We ran DFT-r2SCAN on the (100) facet of tetragonal VCoB₂ (I-4m2) (7.4 Å slab) and found that its density of states within about 0.2 eV of the Fermi level is 0.619 states/eV per atom.
We ran DFT-PBEsol on the (001) facet of keatite (silica) (4.6 Å slab) and found that its mean distance to the nearest neighbour is 1.584 Å, its distance between the film's outermost nuclei is 4.207 Å and its shortest distance between two atoms is 1.539 Å.
We ran DFT (LDA) on the (001) facet of monoclinic CuAu₂ (C2/c) (9.1 Å slab) and found that its work function is 5.51 eV.
When a sheet of 3R-MoS2 (R3m) (4 layers) is calculated with DFT (LDA), the mean electron mass is 0.70 m_e.
When the (010) facet of monoclinic ordered Ga₀.₂Al₀.₈As (Cm) (8.0 Å slab) is calculated with DFT-PBE, the electron affinity is 4.12 eV.
We ran DFT-PBEsol on ScIn2AlO6 (R3) and found that its shear modulus (Hill average) is 85.90 GPa, its Young's modulus (Hill average) is 222.5 GPa, its elastic constant C11 is 330.8 GPa, its elastic constant C12 is 153.2 GPa, its elastic constant C13 is 111.0 GPa and its elastic constant C33 is 247.8 GPa.
When vacancy-ordered double perovskite potassium hexachlorostannate (Fm-3m) is calculated with HSE06@PBE, the theoretical band gap is 3.74 eV.
We ran rSCAN on orthorhombic strontium zirconate (Imma) and found that its theoretical band gap is 4.14 eV.